DFT results

compound	space group	case	functional	remark	result
RuMoVTi	#216	-	SCAN	-	density of states within about 0.2 eV of the Fermi level 0.754 states/eV per atom; mean Fermi velocity 4.297 10⁵ m/s
GaRuMg2	#44	-	GGA-PBEsol	-	calculated band gap 0.00 eV
Cu2Ti	#63	-	MACE-MPA-0 (machine-learned potential)	-	volume 13.5 Å³/atom
cubic Ba2BiTaO6	Fm-3m	-	MACE-MPA-0 (machine-learned potential)	-	volume 16.5 Å³/atom
KB3S5	P1	-1.2% uniaxial strain along [010]	BEEF-vdW	-	calculated smallest direct gap 2.710 eV
RuRh2	#71	-	r²SCAN	-	calculated band gap 0.00 eV
ScGeS	#129	keeping the YGeS lattice	r²SCAN	-	density of states within about 0.2 eV of the Fermi level 0.349 states/eV per atom; Drude plasma energy (mean over directions) 5.330 eV; Drude plasma energy (in the basal plane) 6.447 eV; Drude plasma energy (along c) 1.452 eV; resistivity times mean free path, ρλ (mean over directions) 16.25 10⁻¹⁶ Ω m²; resistivity times mean free path, ρλ (in the basal plane) 11.42 10⁻¹⁶ Ω m²
BaIrPdO6	P312	-	r2SCAN+SOC	-	largest spin moment on one atom 1.278 μB; largest orbital moment on one atom, in size 0.070 μB
FrRbS4	C2/m	-	HSE	-	density of states within about 0.4 eV of the Fermi level 0.295 states/eV per atom
Cs3PS3	#160	-	GGA-PBEsol	-	bulk modulus 15 GPa
YLi4Ag	F-43m	-	HISS	-	calculated band gap 0.00 eV
IrBa2O4	#139	-	TM	-	volume 15.4 Å³/atom
V3NbSe10	#1	-	GGA-PBEsol	-	density of states within about 0.4 eV of the Fermi level 0.678 states/eV per atom; energy of mixing from Nb2Se5 and V2Se5 in the C2/c structure 3.645 meV/atom
SnNbTiC	#187	-	LDA	-	volume 14.8 Å³/atom
Ag3AuTeSe	R3	+0.8% biaxial strain in the (0001) plane	r²SCAN	without LO-TO splitting	highest zone-center phonon 199 cm-1
LiAuCa	#44	at 6 GPa	PET-OMat-S (machine-learned potential)	-	volume 19.8 Å³/atom
CuMgSrSi2	#119	-	GGA-PBEsol	-	resistivity times mean free path, ρλ (in the basal plane) 19.27 10⁻¹⁶ Ω m²; resistivity times mean free path, ρλ (along c) 23.04 10⁻¹⁶ Ω m²; Poisson's ratio (Hill average) 0.210; longitudinal speed of sound in a polycrystal 5.848 km/s; transverse speed of sound in a polycrystal 3.543 km/s; elastic Debye temperature 435.9 K
AuCuAg	P3m1	-	MACE-MPA-0 (machine-learned potential)	-	volume 16.4 Å³/atom
Li3BN2	P42/mnm	at 15 GPa	HSE	-	calculated smallest direct gap 5.370 eV
NiCu2O2	#166	-	GGA-PBEsol	-	lowest optical phonon at the zone centre (negative if imaginary) 25.48 cm⁻¹
CuZn2CoMg2	#12	-	PET-OMat-S (machine-learned potential)	-	formation energy -0.14 eV/atom
AuMo	#59	-	MACE-MPA-0 (machine-learned potential)	doubtful: it relaxed to a cell whose proportions differ from the given one's by over 8%	volume 16.6 Å³/atom
CuBaGe3	#107	-	r²SCAN	-	density of states within about 0.2 eV of the Fermi level 0.197 states/eV per atom
BeZn3SeTe3	R3m	-	r²SCAN	-	static dielectric constant 10.7